Calculated properties

Q: What does r²SCAN+rVV10 give for a (001)-oriented La2O2Te surface (I4/mmm)?
A: The surface energy is 0.88 J/m2.

Task: estimate the r²SCAN result for the (001) surface of NaC6 (Immm).
Answer: surface energy 0.14 J/m2

Task: estimate the r²SCAN result for a (21-31)-oriented Rb3Mo2N5 surface (R-3c) (remark: perhaps lowered by a distortion).
Answer: surface energy 0.65 J/m2

Task: estimate the r²SCAN result for a (311)-oriented Cu surface.
Answer: surface energy 1.84 J/m2
Measurements on Cu (Fm-3m) find a mean surface energy of 1.72 J/m² (solid at melting point).

Q: What does r²SCAN+rVV10 give for a (01-11)-oriented Sn2Sb surface (P-3m1)?
A: The surface energy is 0.48 J/m2.

Task: estimate the r²SCAN result for a (40-1)-oriented Zn4Si10O23F2 surface (C2).
Answer: surface energy 1.20 J/m2

Q: What does r²SCAN give for a (12-32)-oriented Zr7NbW surface (R3)?
A: The surface energy is 1.76 J/m2.

Q: What does r²SCAN+U give for a (100)-oriented MgNiTiO(PO4)2 surface (Pnma) (remark: perhaps lowered by a distortion)?
A: The surface energy is 2.34 J/m2.

Q: What does r²SCAN give for the (210) surface of Si4ON4 (Pmc21)?
A: The surface energy is 2.19 J/m2.

Task: estimate the r²SCAN result for a (110)-oriented ordered PbZr0.75Ti0.25O3 surface (P21).
Answer: surface energy 1.06 J/m2

Task: estimate the r²SCAN result for a (0001)-oriented Mg3As2I12 surface (P-3).
Answer: surface energy 0.02 J/m2

Q: What does r²SCAN+rVV10 give for a (11-20)-oriented TlHg3Cd3GeAs3Se12 surface (R3) (remark: may be polar)?
A: The surface energy is 0.49 J/m2.

Q: What does r²SCAN give for the (1-10) surface of HfZrCu2 (P1)?
A: The surface energy is 1.98 J/m2.

Task: estimate the r²SCAN result for the (170) surface of YNiAl2 (Cmcm) (no spin).
Answer: surface energy 1.55 J/m2

Task: estimate the r²SCAN+rVV10 result for a (10-11)-oriented TiOsP surface (P-62m).
Answer: surface energy 2.26 J/m2

Task: estimate the r²SCAN result for a (102)-oriented Al2CO surface (I-42d).
Answer: surface energy 2.18 J/m2

Q: What does r²SCAN give for a (110)-oriented Hg3V2O6 surface (C2/m)?
A: The surface energy is 0.24 J/m2.

Task: estimate the r²SCAN+rVV10 result for the (10-11) surface of AgBi3 (R-3m).
Answer: surface energy 0.51 J/m2

Task: estimate the r²SCAN result for a (111)-oriented DyNiB4 surface (I4/mmm) (spin-restricted).
Answer: surface energy 1.99 J/m2

Q: What does r²SCAN give for a (0001)-oriented Ca6N3IBr2 surface (P-3m1)?
A: The surface energy is 0.32 J/m2.

Task: estimate the r²SCAN result for a (102)-oriented Cr4C3N surface (Pmm2) (spin-restricted).
Answer: surface energy 3.57 J/m2

Task: estimate the r²SCAN result for the (010) surface of orthorhombic CoTe2 (Pnnm).
Answer: surface energy 0.45 J/m2

Q: What does r²SCAN give for a (210)-oriented Mg2ZnGa surface (I4/mcm)?
A: The surface energy is 0.74 J/m2.

Q: What does r²SCAN+rVV10 give for the (120) surface of NO2F (Aea2)?
A: The surface energy is 0.05 J/m2.